Computed values

ωB97X-D3(BJ) gives the reactant complex of the gas-phase protolysis WH(CH3O)Cp2 + CH3OH → W(CH3O)2Cp2 + H2 (in the singlet electronic state) a r(W–H) of the scissile bond of 1.69 angstrom, a Mayer bond order of the W–H bond broken in the reaction of 0.88, a r(H–O) of the scissile bond of 0.99 angstrom, a Mayer bond order of the H–O bond broken in the reaction of 0.92, a W–O separation for the bond created by the reaction of 3.89 angstrom and a MBO of the W–O bond that forms in the reaction of 0.04.
HSE06 on r2SCAN geometries predicts that an O atom (neighbours Ga at 1.92 Å (which has 5 O), Zn at 2.03 Å (4 O), In at 2.19 Å (4 O), In at 2.27 Å (6 O); 2.66 Å from the defect) at an O vacancy holding two H (charge 0; as two H on metals; the missing O was bonded to 1 In, 1 Ga and 1 Zn; nearest metals Ga at 1.7 Å, Zn at 2.1 Å, In at 2.2 Å, Zn at 3.4 Å and Ga at 3.5 Å) in amorphous In-Ga-Zn oxide (In:Ga:Zn = 2:1:2) (remark: such values missed their lab check; a learned potential made the glass) has a C_Q(¹⁷O) of 2.25 MHz and a quadrupole asymmetry parameter η of 0.86.
PBE0-D3(BJ)/SMD//B3LYP-D4 predicts that the aqueous cleavage of the Si-O bond of Si(SiH3)3-OH (a cluster model of silicon) by OH⁻ (explicit solvation by 3 further H2O, 1 mol dm⁻³ etchant, by an associative mechanism) (remark: this method missed its lab check; the change with temperature is unreliable) has a log10 of the per-bond transition state theory rate in s⁻¹ at 80 °C in 1 M etchant of 3.5.
PBEsol on HSE06 geometries predicts that Zn at the Sn position adjacent to an O-site vacancy in rutile tin dioxide (charge +1, spin 1/2, about Cs symmetry, nucleus: Sn with 6 O at 1.99 to 2.17 Å, 2.17 Å from the atom with the most spin) (remark: the isotropic part lacks core polarization) has an isotropic ¹¹⁹Sn hyperfine coupling constant A_iso of 166 MHz and a ¹¹⁹Sn dipolar hyperfine coupling T (A∥ = a_iso + 2T) of 4.51 MHz.
r2SCAN ΔSCF on r2SCAN+rVV10 geometries predicts that a C atom (bonded to 3 H and B, and to Si of the surface) of intact adsorbed BMe3 on bare Pnma-NiSi(010) (shortest cell edge along b) (adsorption density 0.89 nm⁻²) (remark: its lab check passed, but had no case like this; the thin slab distorts; the surface is metastable, as it has a lower form) has a C 1s binding energy (referenced to the Fermi level, calibrated to one measured line) of 284.39 eV.
r2SCAN + T-matrix predicts that As at the Ga position in β-gallium oxide (Ga_oct site, q = 0) (remark: not checked against measurements) has a lowest phonon scattering resonance frequency (sharp or broad) from phase-shift analysis of 5.8 THz.
HISS + one-dimensional multiphonon theory with HSE06 coupling gives Al on Si's site next to In on Si's site in diamond cubic Si [Fd-3m] (net spin 0 μB at charge 0 and 1 μB at charge -1) (remark: from an extrapolated curve; such values missed their lab check badly, and real capture can be far faster) a direct multiphonon-emission cross section for conduction-band electron capture at 300 K, q = 0 of 2.1e-17 cm².
r²SCAN gives Al at the Zr position adjacent to Y at the Zr position in monoclinic zirconia (charge -2, atom: Y with 7 O at 2.17 to 2.43 Å, part of the defect) a QTAIM atomic charge of Y in the ground state of 2.23 e.
r2SCAN+rVV10 gives the band of the C-H stretch of CH2 bonded to C and N (the higher in wavenumber of 2 such; 2 modes per cell) at the reacting site after the step Si-H* + Hf(NEtMe)4 → Si-Hf(NEtMe)3* + HNEtMe on dimerized 2×1 (100) surface of Si0.5Ge0.5 with one hydrogen atom chemisorbed on each dimer atom (1.2 nm² supercell) (remark: not checked against measurements; one random arrangement of the alloy; the product may have lower forms) an IIR per cell (E ⊥ surface) of 4.0 km/mol.
HSE06+D3(BJ)//r2SCAN+rVV10 gives a 2-atom Mg nanocluster on a single-layer 1T-PtSe2 nanosheet (minimum-energy configuration found, non-reacted with the surface) (remark: the same calculation in r2SCAN+rVV10 missed its lab check) an energy gain per atom on clustering of isolated adatoms (positive if clustering is favourable) of 0.05 eV, a single-atom removal energy, referenced to an isolated adatom on the surface of 0.11 eV and a per-atom atomisation energy of the adsorbed cluster into gas-phase atoms, leaving the clean slab of 0.96 eV.
B3LYP-D4/C-PCM with no outer waters predicts that aqueous-phase [Co(C7H3NO4)(H2O)3] (distorted octahedral, quartet, ligand bound by 2 carboxyl O and 1 ring N; ligand, in any protonation state: dipicolinate) has a highest harmonic vibrational frequency of 3833 1/cm.
HISS + one-dimensional multiphonon theory with HSE06 coupling gives F at the C position adjacent to a C-site vacancy in 4H-silicon carbide (one C(h) and one C(k) site, total magnetic moment 1 μB in charge state +2 and 0 μB in charge state +1, metastable configuration for charge +2) (remark: it has rearranged away from the named sites; from an extrapolated curve; such values missed their lab check badly, and real capture can be far faster) a direct multiphonon hole capture cross-section at 300 K, charge state +1 of 2.5e-17 cm².
r2SCAN+rVV10 predicts that one He atom in amorphous Si40O70 cell representing SiOₓ at x = 1.75 (at rest in the lowest-energy site of one cell, centered 3.12 Å from the nearest atom of the pristine glass, shortest contact He–O 3.12 Å) (remark: the glass is a bond-switching model; a structure isn't fully relaxed) has a highest harmonic vibrational wavenumber of the guest in the rigid glass of 80 1/cm.
PBEsol ΔSCF on r2SCAN geometries gives F at the O position adjacent to Mg at the Sc position in bixbyite scandium oxide (charge 0, on the Sc site with 6 O at 2.12 Å, atom: Mg with 5 O at 2.04 to 2.11 Å and 1 F at 2.20 Å, part of the defect) (remark: such values missed their lab check, which had only other elements; the frozen core may make Mg's shifts 10 to 20% too large) a ΔEB(Mg 2p) relative to Mg_Sc (q = -1) of 0.42 eV.
RPBE//r2SCAN+rVV10 gives the reaction Sr(HCOO)* + F* + HCOOH(g) → Sr(HCOO)2* + HF(g) at a top Sr atom (originally bonded to 7 F) on (111) surface of SrF2 (surface unit cell of 1.29 nm²) (remark: not checked against measurements) a reaction energy of the ligand's uptake of 0.47 eV.
HSE06-D3(BJ)//r2SCAN+rVV10 predicts that the reaction N2H4(g) + C2H5* → N2H3* + C2H6(g) (exchange with a surface group; the molecule's H atom bonds to the surface group's C atom, and the rest of the molecule stays on the surface) at a surface Ga atom on otherwise bare GaN(10-10) (H* on an N next to the site, 1.32 nm² cell) (remark: not checked against measurements) has an E_ads of the unreacted molecule (negative = bound) of -2.11 eV, a reaction energy from separated reactants to separated products of -0.41 eV, a reaction energy from separated reactants to adsorbed products, before desorption of -0.85 eV and a product desorption energy of 0.44 eV.
r2SCAN on r2SCAN+rVV10 geometries predicts that a C atom (bonded to 3 F and C; C-F 1.31 to 1.43 Å, C-C 1.54 Å) of intact adsorbed hexafluoroacetylacetone (enol) on clean monoclinic HfO2(001) surface (adsorption density 0.95 nm⁻²) (remark: the surface is metastable, as it has a lower form; at best metastable, as a reacted form is lower; a bond of the surface opens; less sure, as electrons probably drifted into a level that the hole pulls down) has an atoms-in-molecules (AIM) charge on C with the core vacancy present and its charge counted of 0.89 e and an adsorbate Bader electron gain in the core-hole state (overstates charge transfer) of 0.25.
PBEsol on HSE06 geometries predicts that Si at a substitutional site adjacent to a H interstitial in α-germanium (spin-1/2 defect with charge 0, symmetry close to C3v, in the experimental host lattice) (remark: this charge is never the stable one; probably depends on the cell's size) has a total spin-up minus spin-down population of the Ge atoms of 0.92 electrons, a total spin-up minus spin-down population of the H atoms of 0.03 electrons and a total spin-up minus spin-down population of the Si atoms of 0.05 electrons.
ωB97M-V/C-PCM//B3LYP-D4 gives HF2⁻-mediated Hf–O bond cleavage in Hf(OH)3–OZr(OH)3 in water, a cluster model of doped or mixed HfO2 (3 additional explicit waters, etchant concentration 1 mol/L, via initial coordination of the entering group to the metal) (remark: this method missed its lab check; includes the metal's uptake of water; the metal may hold too few waters; forms with a further bridge, which can be much lower, were left out) a Gibbs free energy of the product complex relative to the separated reactants at 25 °C of -217.0 kJ mol⁻¹.
r2SCAN+rVV10 gives a neutral Al atom on C's site in H-covered diamond(110) (1.07 nm² cell) (remark: this method missed its lab check; includes a rearrangement of the surface) a subsurface segregation energy from the fifth to the second atomic plane (negative if favourable) of -1.51 eV.
BEEF-vdW on rev-vdW-DF2 geometries predicts that an ordered monolayer of the carboxylic acid C7HF5O2 (R-COOH → RCOO* + H*, R = pentafluorophenyl, H* on a surface anion) on clean α-Al2O3(0001) surface (2.56 × 10¹⁴ molecules/cm², 1 per cell) (remark: this kind of calculation missed its lab check; such changes were mostly too negative) has a WF shift vs. uncoated substrate (flat-band vacuum-level step) of 0.19 eV.
RPBE//rev-vdW-DF2 gives the reaction H2* → 2 H* on Ir(211) precovered with 2.2 hfac per nm² (1.82 nm² cell, hfac: hexafluoroacetylacetonate) (remark: any barrier to entering the layer is left out; the saddle is mainly another motion than the bond's breaking) an apparent activation barrier, referenced to the gas-phase reactant of 0.25 eV.
HSE06 (relaxed in HSE06) gives an interstitial O2 molecule in amorphous InGaZnO4 (cooled at 270 K/ps) (mean over sites beside voids) (remark: a learned potential made the glass; not checked against measurements; it may sooner change its charge at most sites; a lower hop is often missed; one hop doesn't show how mobile it is) a lowest single-hop migration barrier of O2 in charge state 0 of 1.59 eV.
r2SCAN+rVV10 gives perovskite (SrTiO3)_8 containing 1 substitutional Pb at Sr positions (stress-free, space group R3) (remark: not checked against measurements) an effective number of nearest neighbors around Pb of 11.3, a largest deviation of Pb from its ideal lattice site of 0.15 angstrom, a ⟨Ti–X⟩ bond length of 1.947 angstrom, a shortest nearest-neighbour bond length at Ti sites of 1.897 angstrom, an effective number of nearest neighbors around Ti of 5.8 and a largest deviation of Ti from its ideal lattice site of 0.10 angstrom.